According to r²SCAN+U, ClF5Mn3 [Cmmm] has a number of electrons in occupied 3d states per Mn atom of 5.1, a centre of gravity of the occupied Mn 3d states with respect to the top of the valence band of -2.26 eV, a number of electrons in occupied 3p states per Cl atom of 5.6, a centre of gravity of the occupied Cl 3p states with respect to the top of the valence band of -2.88 eV, a number of electrons in occupied 2p states per F atom of 5.8 and a centre of gravity of the occupied F 2p states with respect to the top of the valence band of -4.67 eV.
At the r2SCAN level, Ir3Mg2PtSn4 [P-4m2] shows a DOS at the Fermi level of 0.41 per eV per atom.
At the r2SCAN level, HfPt2Sc2 [P4/mbm] shows an imaginary part of the dielectric constant due to interband transitions at 0.5 eV of 70, an imaginary part of the dielectric constant due to interband transitions at 0.75 eV of 47, an imaginary part of the dielectric constant due to interband transitions at 1 eV of 53, an imaginary part of the dielectric constant due to interband transitions at 1.25 eV of 35, an imaginary part of the dielectric constant due to interband transitions at 1.5 eV of 31 and an imaginary part of the dielectric constant due to interband transitions at 2 eV of 17.
At the r2SCAN level, Au4Cu2Y3 [C2/m] shows a plasma frequency ω_p of 4.97 eV, a square root of the mean-square Fermi velocity of 5.97 ×10⁵ m/s, a product of resistivity and mean free path of 12.7 ×10⁻¹⁶ Ω m², an ω_p,min of 3.72 eV, a max. plasma freq. of 5.57 eV and a ρ × λ (best axis) of 10.4 ×10⁻¹⁶ Ω m².
At the r2SCAN level, Cs2I6O18Zr [R-3] shows a distance to the convex hull of 0.0 meV/atom, an energy of cohesion of 3.39 eV/atom, a density of 4.86 g/cc and a formation energy with SOC of -0.939 eV/atom.
At the r2SCAN level, BSc2SnZr [P4/mmm] shows a mean Bader atomic volume of scandium of 11.9 Å³, a mean Bader atomic volume of zirconium of 17.0 Å³, a mean Bader atomic volume of tin of 39.5 Å³ and a mean Bader atomic volume of boron of 19.3 Å³.
At the HSE06 level, MnNa6O4 [P6_3mc] shows a calculated lowest direct bandgap of 1.92 eV.
According to r²SCAN shifted to the HSE06 gap, CrMgN4Sr2 [Pmmn] has an index of refraction for a-polarized light (589 nm) of 2.64, a n_b(589 nm) of 2.90 and a real part of the refractive index for E ∥ c at 589 nm of 2.62.
At the r2SCAN level, Rh3Si5Tb2 [C2/c] shows a C11 of 241 GPa, a C12 of 142 GPa, a C13 of 103 GPa, a C22 of 251 GPa, a C23 of 104 GPa and a C33 of 238 GPa.
According to r²SCAN+U, Fr2TlMo3F12 [R-3m] has a CBM effective mass of 1.40 m_0.
According to r²SCAN+rVV10 shifted to the HSE06 gap, RbLuNiS3 [P21/m] has a refractive index at 589 nm in a direction 30° from the a axis of 2.17, a refractive index at 589 nm at 50° to the c axis of 3.03 and a principal refractive index at 589 nm approximately along b* of 6.04.
According to r2SCAN, La3Mg4Ge4 [Immm] has a product of resistivity and electron mean free path along the least favourable axis of 39.1 ×10⁻¹⁶ Ω m².
At the r2SCAN level, the 193Ir Mössbauer effect in Al2IrNi2RhTi2 [P-4m2] shows an Ir Mössbauer isomer shift with respect to iridium metal of 1.41 mm/s.
According to r2SCAN, Ca2PtRh4Sb3 [P-4m2] has a density of states at the Fermi energy including spin-orbit interaction of 0.75 per eV per atom.
According to r2SCAN, Cr3FeZr2 [C2/m] has a main component V_zz of the EFG tensor at Zr of 1.09 ×10²¹ V/m², a zirconium electric field gradient (EFG) asymmetry parameter of 0.55, an abs(C_Q) for Zr of 4.63 MHz, a highest NQR transition frequency for Zr of 1.32 MHz, a main component V_zz of the EFG tensor at Fe of -3.40 ×10²¹ V/m² and an iron electric field gradient (EFG) asymmetry parameter of 0.57.
At the r2SCAN level, BaGe4Rh6 [P-6m2] (remark: metallic, and in good metals electrons carry most of the heat) shows a Pugh ratio (K/G) of 2.28, a speed of longitudinal sound waves of 5.24 km/s, a transverse speed of sound of 2.76 km/s, a v_m of 3.08 km/s, a T_D of 363 K and a minimum phonon thermal conductivity of 0.94 W/(m K).
At the r2SCAN level, CsKS3Ti [C2/c] shows an E_g (r2SCAN, no SOC) of 1.62 eV.
At the r²SCAN+rVV10 level, (C6H8N2)(C6Br2F4) [P-1] shows a C44 of 11.2 GPa, a C55 of 9.9 GPa, a C66 of 11.8 GPa, a C14 of 1.1 GPa, a C15 of 1.2 GPa and a C16 of 1.8 GPa.
At the r2SCAN level, AlC2STa4 [P-6m2] shows a nearest-neighbour Ta–C distance of 2.18 Å, a nearest-neighbour Ta–S distance of 2.58 Å and a nearest-neighbour Ta–Al distance of 2.87 Å.
According to r2SCAN, TaNbMoMn [F-43m] has a mean Bader atomic volume of tantalum of 15.7 Å³, a mean Bader atomic volume of niobium of 14.5 Å³, a mean Bader atomic volume of molybdenum of 17.9 Å³ and a mean Bader atomic volume of manganese of 14.2 Å³.
According to r2SCAN, MgCr6Ge6 [Amm2] has a formation energy of -0.04 eV/atom.
At the r²SCAN+rVV10 level, C13H12ClN3O4 [C2/c] shows a number of electrons in occupied 2p states per C atom of 2.7, a centre of gravity of the occupied C 2p states with respect to the top of the valence band of -5.44 eV, a number of electrons in occupied 1s states per H atom of 0.6, a centre of gravity of the occupied H 1s states with respect to the top of the valence band of -6.91 eV, a number of electrons in occupied 2p states per O atom of 4.6 and a centre of gravity of the occupied O 2p states with respect to the top of the valence band of -4.42 eV.
According to r²SCAN+rVV10, Cs4RbKBi2 [P-6m2] has a V/N of 52.8 Å³ per atom.
According to HSE06, F5SrV [P2_1/c] has a calculated lowest direct bandgap of 3.59 eV.
According to r2SCAN, TaCoNi4 [F-43m] has a DOS at the Fermi level of 0.52 per eV per atom.
According to r²SCAN+rVV10, As2BaEuMg [Cmc2_1] has a main component V_zz of the EFG tensor at Ba of 8.13 ×10²¹ V/m², a barium electric field gradient (EFG) asymmetry parameter of 0.68, an abs(C_Q) for Ba of 46.4 MHz, a highest NQR transition frequency for Ba of 24.9 MHz, a main component V_zz of the EFG tensor at Eu of 9.23 ×10²¹ V/m² and a europium electric field gradient (EFG) asymmetry parameter of 0.15.
At the r2SCAN level, BaNaPb4Pt2 [Amm2] shows a number of electrons in occupied 5p states per Ba atom of 5.9, an occupied Ba 5p band center relative to the Fermi level of -13.98 eV, a number of electrons in occupied 5d states per Pt atom of 9.1, an occupied Pt 5d band center relative to the Fermi level of -2.96 eV, a number of electrons in occupied 6s states per Pb atom of 1.7 and an occupied Pb 6s band center relative to the Fermi level of -8.48 eV.
According to r²SCAN shifted to the HSE06 gap, Ba3CeO9Pu2 [P-3m1] has a refractive index extrapolated to infinite wavelength of 2.02, an electronic dielectric constant of 4.08, a refractive index at a wavelength of 589 nm of 2.07, a Δn(λ → ∞) of 0.004, a birefringence value (Δn) at λ = 589 nm of 0.005 and an Abbe number V_d of 26.
At the r2SCAN level, CaCu8Zn4 [I4/mmm] shows an optical dielectric constant (real part, 633 nm) of -18 and an imaginary relative permittivity (2nk) at 633 nm of 12.
According to r2SCAN, Ce [Cmcm] has an avg. Bader charge (Ce) of 0.00 e.
According to r2SCAN, Ta5Al [Cmmm] has a C11 of 250 GPa, a C12 of 137 GPa, a C13 of 171 GPa, a C22 of 277 GPa, a C23 of 160 GPa and a C33 of 244 GPa.
At the r2SCAN level, AgGaO8Se2 [C2/m] shows a m*_h,b of 4.8 m_0, an effective hole mass 6° away from the [101] direction of 4.8 m_0 and an effective mass of holes in the [10−1] direction of 17 m_0.